{"formula": "rock-salt NbC (110) surface", "case": "7.9 Å film", "xc": "PBEsol", "surface energy γ [J m⁻²]": 3.45, "experimental value": "NbC (Fm-3m): mean surface energy = 2.35 J/m²"}
{"formula": "HfSiO (100) surface", "sg": "P4/nmm, No. 129", "case": "6.5 Å film", "xc": "PBE", "surface energy γ [J m⁻²]": 1.07}
{"formula": "quartz (SiO2)", "sg": "P3_121, No. 152", "case": "(10-10) facet, 7.2 Å film", "xc": "PBE", "surface energy γ [J m⁻²]": 2.39, "experimental value": "surface energy = 1.03 J/m² (quartz, single crystal, (10-10) face, fracture surface energy, may include dissipation, double cantilever beam cleavage)"}
{"formula": "YScN2 (010) surface", "sg": "C2/m, No. 12", "case": "8.3 Å film", "xc": "LDA", "remark": "doubtful: it includes the strain energy of another functional's geometry", "surface energy γ [J m⁻²]": 2.80}
{"formula": "phenacite-type Ge3N4 (0001) surface", "case": "4.6 Å film", "xc": "PET-OMat-S (machine-learned potential)", "surface energy γ [J m⁻²]": 2.00}
{"formula": "B1 MgS (001) surface", "case": "7.8 Å film", "xc": "BLYP", "surface energy γ [J m⁻²]": 0.34}
{"formula": "Ni2Si (110) surface", "sg": "Fm-3m, No. 225", "case": "5.6 Å film", "xc": "MACE-MPA-0 (machine-learned potential)", "surface energy γ [J m⁻²]": 1.61}
{"formula": "MgGeO3 (001) surface", "sg": "C2/m, No. 12", "case": "17.2 Å film", "xc": "r2SCAN", "remark": "doubtful: it includes the strain energy of another functional's geometry", "surface energy γ [J m⁻²]": 1.46}
{"formula": "half-Heusler VFeSb (110) surface", "case": "10.1 Å film", "xc": "LDA", "remark": "doubtful: it includes the strain energy of another functional's geometry", "surface energy γ [J m⁻²]": 2.28}
{"formula": "RePtS2Te2 (110) surface", "sg": "Imm2, No. 44", "case": "5.1 Å film", "xc": "PBEsol", "surface energy γ [J m⁻²]": 0.42}
{"formula": "Nb2CN (100) surface", "sg": "Imm2, No. 44", "case": "7.5 Å film", "xc": "r2SCAN", "remark": "doubtful: it includes the strain energy of another functional's geometry", "surface energy γ [J m⁻²]": 2.86}
{"formula": "Ruddlesden-Popper Ba2PbO4 (001) surface", "sg": "I4/mmm, No. 139", "case": "20.1 Å film", "xc": "PBE", "surface energy γ [J m⁻²]": 0.53}